Simulation summary

| crystal | space group | case | theory | electron affinity [eV] |
|---|---|---|---|---|
| trigonal PbVAsO6 | P312, #149 | (11-20) surface, 5.0 Å film | DFT-PBEsol | 5.3 |
| CsAgCl2 | Cmcm | (001) surface, 5.5 Å film | DFT-PBEsol | 2.6 |